| Compound | System | Method | Remark | Result |
|---|---|---|---|---|
| Pd_3 on ML 1T-SnS<sub>2</sub> | minimum-energy configuration found, non-reacted with the surface | r²SCAN+rVV10 | this method missed its lab check; rests on an intact structure that is metastable against reacting with the surface | E<sub>b</sub>/n relative to isolated adatoms (positive = attractive) -0.30 eV; adatom detachment energy (one atom, final state an isolated adatom) -0.27 eV; binding energy per atom relative to free atoms (positive = bound) 3.29 eV |
| Ga-Zn-O in the amorphous phase (Ga:Zn at. ratio 5:1) | O atom (bonded to 3 Ga; 2.80 Å from the defect) at an O vacancy holding two H (charge 0; as two H on metals; the missing O was bonded to 3 Ga; nearest metals Ga at 1.8 Å, Ga at 2.1 Å, Ga at 2.2 Å, Ga at 3.1 Å and Zn at 3.4 Å) | LAK on r²SCAN geometries | such values missed their lab check; a learned potential made the glass | nuclear quadrupole coupling constant C_Q of ¹⁷O 4.30 MHz |
| Cu(P(CH3)3)Cp adsorbed on Al-terminated θ-CuAl2(001) precovered with 16.4 H per nm² | surface cell area 1.83 nm² | RPBE//rev-vdW-DF2 | the same calculation in rev-vdW-DF2 missed its lab check on clean surfaces; may include a further rebuilding of the surface | formation energy (against Cu(P(CH3)3)Cp(g)) 0.93 eV; shift in adsorption energy vs. the clean surface (positive if weaker) 1.40 eV |
| Ir(C<sub>2</sub>H<sub>4</sub>)<sub>2</sub>(acac) adsorbate on Ir(111) in the presence of 7.4 pre-adsorbed O atoms per nm² | 1.61 nm² cell, acac: acetylacetonate | rev-vdW-DF2 | this method missed its lab check on clean surfaces | adsorption energy (negative values indicate binding) -1.64 eV |
| AlN | Zr-Zr pair (Zr<sub>Al</sub>–Zr<sub>Al</sub>), charge +1, spin 1/2, about Cs symmetry, nucleus: Al with 4 N at 1.88 to 1.89 Å, 3.19 Å from the atom with the most spin, mean of 2 alike | HSE06 | - | ²⁷Al C<sub>Q</sub> 2.52 MHz; quadrupole asymmetry parameter 0.14; integrated spin magnetization in the atom's Voronoi volume 0.003 electrons; s contribution to the site's PAW-sphere spin magnetisation 0.001 electrons; integrated p spin density inside the atomic PAW sphere 0.001 electrons |
| monoclinic HfO<sub>2</sub>(010) sandwiched between Mo(110) electrodes with 5.6 additional O atoms/nm² | O atom (bonded to 1 Hf at 1.97 Å and 2 Mo at 2.00 to 2.08 Å; 4.1 Å from the defect's centre; 1.2 Å outside the electrode's outer plane) at Al on Hf's site (3.3 Å into the monoclinic HfO2(010) from the electrode's outer plane) in a stack | r²SCAN ΔSCF | atoms' shifts narrowly missed their lab check; one small model of the interface; atoms move off their sites; the shift's zero is unsure by a few tenths of an eV | O 1s core-level binding-energy shift ΔE<sub>B</sub> from the mean peak position 3 to 5.5 Å from the metal in monoclinic HfO<sub>2</sub>(010) with the defect absent -0.22 eV |
| OH-terminated α-cristobalite SiO<sub>2</sub>(101) with 4.9 single Si-OH groups per nm² | band of the rock of CH2 bonded to two C (mixed with the Si-O stretch of OH bonded to Ir and Si; bend of CH bonded to two C and Ir; the 2nd highest in wavenumber of 5 such; one mode per cell) at the reacting site after the step O-H* + Ir(EtCp)(cod) → O-Ir(cod)* + EtCpH (cod = 1,5-cyclooctadiene), cell area 1.6 nm² | rev-vdW-DF2 | such values missed their lab check in r2SCAN+rVV10; the product may have lower forms | harmonic vibrational wavenumber ν̃ 826 cm⁻¹ |
| •Ga≡N3 defect near the HfO<sub>2</sub>/GaN(0001) interface | 0.7 Å into the GaN from interface 1, the Ga face, (0001), of GaN against HfO2, total charge 0, reaction: Ga• + HF → Ga-F + H | r²SCAN + harmonic transition-state theory | one path at one site in one model; the released atom ends up bonded, not free; only H's modes are counted, with one too many at the saddle; no tunnelling; not checked against measurements | ratio of forward rate constants for H and D, k<sub>f</sub>(H)/k<sub>f</sub>(D), at 125 °C 2.2; ratio of forward rate constants for H and D, k<sub>f</sub>(H)/k<sub>f</sub>(D), at 400 °C 1.4 |
| intermediate no. 3 in the aqueous NH<sub>3</sub> reaction that cleaves the Si-O bond of Si(OSiH<sub>3</sub>)<sub>3</sub>-OH, a SiO<sub>2</sub> cluster model | 3 further explicit waters, etchant at 1 mol/L, associative path; at this point: adduct | ωB97M-V/SMD//B3LYP-D4 | a structure keeps a stray imaginary mode | new-bond Si–N Wiberg index 0.77 |
| polar o-ZrO<sub>2</sub> with 12.5% of the cations replaced by Gd and 3.12% of the O sites left vacant as compensation | biaxially strained (+2%) (111) film, single Zr<sub>28</sub>Gd<sub>4</sub>O<sub>62</sub> SQS, coherent polarization reversal through the tetragonal structure | HSE06 on r²SCAN+rVV10 geometries | not checked against measurements; the polar phase is strongly distorted; a more distorted form of the stress-free polar phase is lower; the tetragonal structure is distorted; the reversed state isn't stable | barrier for reaching the tetragonal structure 2.0 meV per formula unit |
| initially bare NiSi(010) surface (Pnma, shortest axis b) at an adsorbed S coverage of 10.6 nm⁻² | removal of one surface atom as SiS(g), 1.13 nm² surface cell | RPBE//r²SCAN+rVV10 | not checked against measurements; a rebuilt layer, which a real surface needn't reach; an upper bound; the starting surface has a lower form | ΔE<sub>rem</sub> (minimum over sites found, any ligands supplied by the surface) 2.27 eV |
| amorphous InGaZnO_x (In/Ga/Zn molar ratio 1/4/1) | O atom (neighbours Ga at 1.86 Å (which has 5 O), Ga at 1.87 Å (5 O), Ga at 1.94 Å (5 O); 2.64 Å from the defect) at an O vacancy (charge 0; the missing O was bonded to 1 In, 1 Ga and 1 Zn; nearest metals In at 2.3 Å, Zn at 2.3 Å, Ga at 2.6 Å, Ga at 2.6 Å and Zn at 3.2 Å), 1 eV line broadening, absolute energy scale set by the measured peak of ZnO | LAK with a full core hole on r²SCAN geometries | not checked against measurements; a learned potential made the glass; it may ionize in a larger cell; includes a lasting rearrangement of the glass | O K-edge absorption cross section at the 1st of 3 peaks 1.18 Mb; cross section at the 2nd of 3 maxima in the O K-edge NEXAFS 0.51 Mb; O K-edge absorption cross section at the 3rd of 3 peaks 1.10 Mb |